Simulation summary

amorphous HfO2 on amorphous In3GaZn2O8, Zn atom (bonded to 3 O at 1.89 to 2.01 Å and 1 N at 1.96 Å; bonded to the added N; 1.4 Å into the amorphous In3GaZn2O8 from the interface) at an O vacancy with added NH (charge 0; 0.1 Å into the amorphous In3GaZn2O8 from the interface) in a stack by DFT-HSE06 (remark: one small model of the interface; a lower structure may be missing) → ground-state intrinsic atomic orbital (IAO) charge on the zinc atom 1.50 e